At the HSE06@PBE level, LiInO2 (space group I41/amd) (+3% biaxial strain in the (001) plane, other dimensions held) shows a calculated smallest direct gap of 3.722 eV.